We ran optB88-vdW//rev-vdW-DF2 on the reaction CH3CH* + O* → CH3C* + OH* on Mo(110) (remark: the same calculation in rev-vdW-DF2 missed its lab check) and found that its barrier height from the separately adsorbed reactants is 1.16 eV.

When the reaction Ru(C6H6)* + O* → Ru(cyclo[CCHCHCHCHCH])* + OH* on Ru(10-11) is calculated with r²SCAN+rVV10//rev-vdW-DF2 (remark: the same calculation in rev-vdW-DF2 missed its lab check), the barrier height from the separately adsorbed reactants is 1.69 eV.